DFT results

r²SCAN on HSE06 geometries run on alpha-aluminum(III) oxide in R-3c, interstitial Ta (Ta_i), charge 0, spin 1/2, about C1 symmetry, nucleus: Al with 5 O at 1.84 to 2.09 Å, 2.58 Å from the atom with the most spin finished: quadrupole coupling eQVzz/h of ²⁷Al = -15.2 MHz, net spin on the atom (in its Voronoi cell) = -0.003 electrons
B3LYP-D4/C-PCM run on hydrolytic cleavage of the silicon–oxygen bond of the SiO2 model compound Si(OH)2F-OSi(OH)3 by H2O in an aqueous medium, 6 additional explicit water molecules, pure water, associative mechanism (remark: this method missed its lab check) finished: Gibbs energy rise at 25 °C (between the two points that set ωB97M-V's barrier) = 60.1 kJ/mol
r²SCAN+rVV10 run on ZrCl4 adsorbed on bare GaSb(110), coverage 0.63 per nm², intact (remark: this method missed its lab check) finished: adsorption energy (negative if bound) = -1.04 eV
LAK on r²SCAN geometries run on amorphous Ga2O3, O atom (bonded to 3 Ga; 2.87 Å from the defect) at an O vacancy holding two H (charge 0; as two H on metals; the missing O was bonded to 3 Ga; nearest metals Ga at 1.7 Å, Ga at 2.1 Å, Ga at 2.9 Å, Ga at 3.2 Å and Ga at 3.5 Å) (remark: such values missed their lab check; a learned potential made the glass) finished: quadrupole coupling C_Q of ¹⁷O = 6.04 MHz
DFT-HSE06 run on interstitial O near the a-HfO2/a-InGaZn4O7 interface, amorphous InGaZn4O7 layer, 1.0 Å away from interface 2, bonded to 2 oxygen when the charge is +2, and to 2 hafnium and 1 zinc when it is -2 (remark: one site in one model; the defect moves or rebonds away from this site; this method missed its lab check) finished: transition level above valence band of amorphous InGaZn4O7 (+2/0) = 1.05 eV, transition level below conduction band of amorphous InGaZn4O7 (+2/0) = 1.42 eV, transition level above valence band of amorphous HfO2 (+2/0) = 1.07 eV, transition level below conduction band of amorphous HfO2 (+2/0) = 4.48 eV
optB88-vdW//rev-vdW-DF2 run on CH3CNC(CH2)CH2 on θ-CuAl2(101), Al/Cu termination (remark: the same calculation in rev-vdW-DF2 missed its lab check) finished: formation energy (against CH4(g), NH3(g) and H2(g)) = 5.16 eV
ωB97X-D3(BJ) run on gas-phase abstraction by a Br atom from Ru(C4H6)(PhEt) giving Ru(cyclo[C(CHCH3)CHCHCHCHCH])(CH2CHCHCH2) and HBr, PhEt: ethylbenzene finished: reaction entropy at 298 K and 1 bar = 29.7 J/(mol K), zero-point contribution to the reaction enthalpy = -20.9 kJ/mol
rev-vdW-DF2 run on a-SiO2 (4.1 OH/nm²), band of the O-H stretch of OH bonded to Hf (one mode per cell) at the reacting site after the step (O)2HfCl2* + H2O → (O)2HfCl(OH)* + HCl (earlier: HfCl4 binds at O-H and loses Cl as HCl, then the grafted group loses Cl as HCl to another O-H), 1.5 nm² surface cell (remark: one small patch, and a learned potential made the glass; the product may have lower forms) finished: mean length of the stretching bonds = 0.967 Å